Crystal; Space group; Case; Functional; Remark; Result; measured
GaScN2; R3m; lattice parameters set to ScInN2 values; PBEsol; -; hole effective mass (harmonic mean over directions) 0.794 mₑ; -
α-GeTe; R3m; ε_biax = +2% in the (0001) plane, all other strains zero; r²SCAN; -; "hole effective mass (harmonic mean over directions) 0.244 mₑ; E_strained − E_unstrained 7.141 meV atom⁻¹; mean biaxial stress (tension positive) 2.087 GPa"; GeTe (R3m): hole mass = 0.3 m_e (2e+20 carriers per cm³, density-of-states)
HfSnS4; I-4; -; PBE; doubtful: it relaxed to a cell whose proportions differ from the given one's by over 8%; hole effective mass (harmonic mean over directions) 1.533 mₑ; -
rock-salt BaTe; Fm-3m; +1.5% uniaxial strain along [110], other dimensions held; PBE+D3(BJ); -; "hole effective mass (harmonic mean over directions) 0.391 mₑ; E_strained − E_unstrained 1.470 meV atom⁻¹; tension-positive uniaxial stress 0.776 GPa"; -
ScInN2; P3m1; -; PBE; doubtful; hole effective mass (harmonic mean over directions) 0.549 mₑ; -
3R-InAgO2; -; under biaxial strain of +1.2% in the (0001) plane; GLLB-SC; doubtful; hole effective mass (harmonic mean over directions) 1.485 mₑ; -
AlScN2; R-3m; -; PBEsol; -; hole effective mass (harmonic mean over directions) 0.475 mₑ; -
t-ZrO2; -; uniaxial strain ε = +1% along [110]; PBE; doubtful; hole effective mass (harmonic mean over directions) 1.436 mₑ; -
zinc-blende AlAs; F-43m; at 2 GPa; WC; -; hole effective mass (harmonic mean over directions) 0.240 mₑ; -
BGa2AlN4; P-42m; -; PBE+SOC; -; hole effective mass (harmonic mean over directions) 0.605 mₑ; -
HgMgS2; P-4m2; under biaxial strain of -1% in the (001) plane; r²SCAN; -; "hole effective mass (harmonic mean over directions) 0.422 mₑ; E_strained − E_unstrained 0.768 meV atom⁻¹; mean biaxial stress (tension positive) -0.491 GPa"; -
α-LiFeO2-type InLiO2; -; under biaxial strain of +2% in the (001) plane; PBEsol; doubtful; hole effective mass (harmonic mean over directions) 1.355 mₑ; -
cuprite (Cu2O); -; -; TPSS; -; hole effective mass (harmonic mean over directions) 0.416 mₑ; hole mass = 0.58 m_e (cyclotron resonance)
Na2Te; Fm-3m; -; r²SCAN; -; hole effective mass (harmonic mean over directions) 0.736 mₑ; -
w-BN; P63mc; under biaxial strain of +1.6% in the (11-20) plane; GFN1-xTB (tight binding); -; "hole effective mass (harmonic mean over directions) 0.990 mₑ; E_strained − E_unstrained 9.260 meV atom⁻¹; mean biaxial stress (tension positive) 15.29 GPa"; -
wurtzite CdS; -; -; TASK; -; hole effective mass (harmonic mean over directions) 0.479 mₑ; hole mass = 0.8 m_e (density-of-states)
O3-type CoNaO2; -; -; LDA; doubtful; hole effective mass (harmonic mean over directions) 5.931 mₑ; -
zinc-blende GaP; F-43m; -; r²SCAN; -; hole effective mass (harmonic mean over directions) 0.226 mₑ; hole mass = 0.67 m_e (300 K)
cubic perovskite CdCsF3; -; under biaxial strain of -1% in the (001) plane; r²SCAN; doubtful; hole effective mass (harmonic mean over directions) 1.044 mₑ; -
NaN3; R-3m; at 5 GPa; mBJ; -; hole effective mass (harmonic mean over directions) 2.381 mₑ; -
GeSi3; P3m1; -; PBE; -; hole effective mass (harmonic mean over directions) 0.206 mₑ; -
Li3Na5Te4; P-43m; -; PBEsol; -; "hole effective mass (harmonic mean over directions) 0.580 mₑ; shear modulus (VRH average) 10.48 GPa; Young's modulus E in the Hill approximation 27.17 GPa; ω_max(Γ) of the simulation cell 274.8 1/cm; enthalpy of mixing ΔH_mix from the Fm-3m end members Li2Te and Na2Te 41.70 meV atom⁻¹; ν_H 0.297"; -
3C-SiC; -; uniaxial strain ε = +2% along [110]; PBE+D3(BJ); -; "hole effective mass (harmonic mean over directions) 0.507 mₑ; E_strained − E_unstrained 5.827 meV atom⁻¹; tension-positive uniaxial stress 8.992 GPa"; unstrained SiC (3C, F-43m): hole mass = 0.45 m_e
cubic BP; -; -; r2SCAN+D3(BJ); -; hole effective mass (harmonic mean over directions) 0.262 mₑ; -